Calculated properties

Compound & Symmetry & Case & Functional & Remark & Result \\
\hline
wolframite-type NiMoO₄ & - & substitutional C impurity at the O site (next to 2 Mo and 1 Ni), 1 in 32 & r2SCAN meta-GGA & not the ground state & total spin magnetic moment of the cell 16 μ_B; max. atomic spin moment m_s 1.648 μ_B \\
Zn₂CdO₃ & #36 & (100) surface plane, 10.1 Å film & HSE06@PBE & - & electron affinity χ 5.33 eV \\
CaAuAs & #187 & (11-20) surface plane, 6.5 Å film & BEEF-vdW & doubtful: it includes the strain energy of another functional's geometry & surface energy 0.68 J/m² \\
KNaMg₂Bi₂ & #99 & substitutional Ge impurity at the Bi site (site 1 of 2), 1 in 8 & BLYP & doubtful & total spin magnetic moment of the cell 0.333 μ_B; max. atomic spin moment m_s 0.052 μ_B \\